Calculated properties

| formula | symmetry | case | theory | result |
|---|---|---|---|---|
| LuFe6Ge3Si3 | P-6m2, hexagonal | - | LDA (VWN) | density of states within about 0.4 eV of the Fermi energy 0.865 states/eV per atom; spin polarization near EF -45.93 %; highest spin magnetic moment among all atomic sites 1.104 Bohr magnetons |
| Ca3LaGe8 | P-4m2, tetragonal | +1% biaxial strain in the (100) plane | PW91 | density of states within about 0.4 eV of the Fermi energy 0.320 states/eV per atom |